[r2SCAN meta-GGA] MgPd7 (Fm-3m, No. 225): nearest neighbours (Mg–Pd) = 2.77 Å, nearest neighbours (Pd–Pd) = 2.77 Å
[HSE06 hybrid DFT] BaCuO2 (P4/mmm): calculated band gap = 1.71 eV
[r2SCAN+rVV10] La7SbS5 (Cmcm, No. 63): states at the Fermi level per eV per atom of its element (La 5d) = 0.85, states at the Fermi level per eV per atom of its element (La 4f) = 0.14, states at the Fermi level per eV per atom of its element (Sb 5s) = 0.005, states at the Fermi level per eV per atom of its element (Sb 5p) = 0.070, states at the Fermi level per eV per atom of its element (S 3p) = 0.056
[r2SCAN meta-GGA] TiPdAs (P-62m, No. 189): net magnetic moment = 0.00 μB per atom
[r2SCAN meta-GGA] Zn5Ga3 (P4/mmm): density = 7.19 g/cm³
[r2SCAN meta-GGA] half-Heusler TiIrSn: bulk modulus = 157 GPa
[r2SCAN meta-GGA] La4AuZn3 (P4/mmm, No. 123): unscreened plasma energy of free electrons = 3.87 eV, least unscreened plasma energy over polarisations = 2.95 eV, lowest plasmon = 11.76 eV, plasmonic quality −ε1/ε2 at 633 nm = 0.28, sunlight absorbed by an opaque piece = 37 %, daylight through a 10 nm film = 23 %
[r2SCAN+U] Tl2CuCl3F (Immm, No. 71): net magnetic moment = 0.00 μB per atom